Simulation summary

Within PET-OMat-S (machine-learned potential), InCo2 [P63/mmc, #194] is found to have a cell volume per atom of 14.1 Å^3/atom. Within PET-MAD-S 1.6 (machine-learned potential), LiMgIr4Sn4 [Pmm2] is found to have a cell volume per atom of 18.5 Å^3/atom. Ni4Pd3Pt [I4/mmm, #139] was studied in SevenNet-l3i5 (machine-learned potential), where its E_f equals -0.02 eV atom⁻¹. Within r²SCAN, Ta2SnO6 [C2/m] (-2.4% biaxial strain in the (001) plane) is found to have a calculated minimum direct band gap of 2.961 eV. PtBa4 [Pm-3m, #221] ((001)-plane biaxial strain: +1.5%) was studied in HSE, where its electronic DOS in a window of about ±0.2 eV centered on the Fermi energy equals 0.750 states/eV per atom, its strain energy per atom equals 2.182 meV atom⁻¹ and its avg. in-plane stress (+ = tension) equals 0.467 GPa. Ga3Al3AgSr [P4mm, #99] ((100)-plane biaxial strain: -1%) was studied in optB88-vdW (remark: doubtful), where its electronic DOS in a window of about ±0.2 eV centered on the Fermi energy equals 0.239 states/eV per atom. Within HISS, SiS2 (silicon disulfide) [C2221, #20] is found to have a calculated minimum direct band gap of 4.287 eV and a harmonic average of the effective mass of holes over crystal directions of 1.336 m0. Sr2CdSeO6 [Fm-3m] was studied in HSE, where its bulk modulus K equals 139 GPa. N-Nb2O5 [C2/m] (-3.6% biaxial strain in the (001) plane, other dimensions held) was studied in PET-OMat-S (machine-learned potential), where its strain energy per atom equals 44.20 meV atom⁻¹ and its avg. in-plane stress (+ = tension) equals -13.00 GPa. MoNbSe5 [P21/m, #11] (cell parameters taken from NbCrSe5) was studied in rev-vdW-DF2, where its mean nearest-neighbour (NN) spacing equals 2.534 angstrom and its average of the 6 shortest interatomic distances from the Mo site equals 2.602 angstrom. Pt2Ni2CoRh [Cm, #8] was studied in GGA-PBEsol, where its average of the 12 shortest interatomic distances from the Pt site equals 2.660 angstrom. FeCuBr2I2 [P1, #1] ((001)-plane biaxial strain: -1%) was studied in r2SCAN+rVV10, where its maximum site-projected spin moment equals 3.712 Bohr magnetons, its strain energy per atom equals 0.346 meV atom⁻¹ and its avg. in-plane stress (+ = tension) equals -0.177 GPa. Ni2Zr2GeSb [I-42d, #122] was studied in SOGGA11, where its electronic DOS in a window of about ±0.4 eV centered on the Fermi energy equals 0.407 states/eV per atom. Ga4AlNP4 [P1, #1] (-2.4% biaxial strain in (001), no Poisson relaxation) was studied in GLLB-SC, where its calculated minimum direct band gap equals 2.767 eV. Within GGA-PBEsol, Sn2Ge5Te7 [R-3m, #166] ([0001] axis strained by +2%, remaining dimensions unchanged) is found to have a calculated Eg of 0.00 eV. Within GGA-PBEsol, SnCrO2 [P63/mmc, #194] (++−− spin pattern) is found to have a net magnetic moment μ of 0.00 μB per atom. Within PET-MAD-S 1.6 (machine-learned potential), Ga3Se2S [Immm, #71] is found to have a lowest zone-centre optic mode frequency (negative when imaginary) of -79.08 cm^-1. Within rVV10, C10H18 [P21/c, #14] is found to have a calculated minimum direct band gap of 5.987 eV. Within MACE-MPA-0 (machine-learned potential), WMoSi3C5 [R3m] (-4.5% biaxial strain in the (0001) plane, other dimensions held) is found to have a strain energy per atom of 66.47 meV atom⁻¹ and an avg. in-plane stress (+ = tension) of -23.52 GPa. Within r²SCAN, ordered Mg0.8Zn0.2Se [R-3m, #166] is found to have a median optical transition energy of 5.977 eV. Within MACE-MPA-0+D3(BJ) (machine-learned potential), MoY6O12 [R-3, #148] is found to have a bulk modulus K of 143 GPa. Within r²SCAN, Cr2Pt2AgAu3 [Fmmm] is found to have a mass per unit volume of 15.32 g/cm³, a mean nearest-neighbour (NN) spacing of 2.814 angstrom, a unit-cell parameter a of 7.929 angstrom, a unit-cell edge length b of 7.987 angstrom, a unit-cell edge length c of 8.165 angstrom and an average of the 12 shortest interatomic distances from the Pt site of 2.838 angstrom. Within GGA-PBEsol, RhMnHf2 [P4/mmm, #123] is found to have an electronic DOS in a window of about ±0.2 eV centered on the Fermi energy of 0.297 states/eV per atom, a Voigt–Reuss–Hill shear modulus of 79.59 GPa, a Hill Young's modulus EH of 210.0 GPa, a C11 of 331.3 GPa, a C12 of 122.0 GPa and a C13 of 124.2 GPa. Sn2SeSO10 [C2, #5] was studied in PBEsol+D3, where its calculated Eg equals 2.43 eV. Cs2CaCu2S4 [C2/m] was studied in LDA, where its cell volume per atom equals 23.1 Å^3/atom. Gd3Pt2In3 [P-62m] was studied in GAM (remark: doubtful: it includes the strain energy of another functional's geometry), where its E_f equals -0.55 eV atom⁻¹. Al2Ba2O5 [P4/mmm, #123] was studied in GGA-PBEsol, where its average electron effective mass equals 0.65 m0. Hg2KCl5 [Immm, #71] was studied in GGA-PBEsol, where its cell volume per atom equals 24.8 Å^3/atom. Within r²SCAN, CoIr5 [Amm2, #38] (++−− spin pattern) is found to have a net magnetic moment μ of 0.00 μB per atom. GaFeMnV [F-43m, #216] was studied in GGA-PBEsol, where its electronic DOS in a window of about ±0.4 eV centered on the Fermi energy equals 0.749 states/eV per atom, its DOS spin polarization near EF equals -57.46 % and its maximum site-projected spin moment equals 0.806 Bohr magnetons. Within HISS, SnMg3SeTe3 [R3m, #160] is found to have a calculated Eg of 0.81 eV. Within GGA-PBEsol, Sn2CuAg2 [I4/mmm, #139] is found to have a lowest zone-centre optic mode frequency (negative when imaginary) of 32.07 cm^-1.